DFT results

gaseous NiI(NH2)⁺, doublet, rearranged, cation of: amidoiodonickel | ωB97X-D3(BJ) (remark: a ground state's spin is unsure) | nickel–iodine distance 2.651 Å | nickel–nitrogen distance 1.964 Å
gaseous NiI | PBE0-D3(BJ) (remark: spin-orbit coupling is treated only roughly) | Ni-L bond length (L bound through I) 2.349 Å | partial charge on the central Ni from IAO population analysis 0.47 e | Q_Bader of the central Ni 0.39 e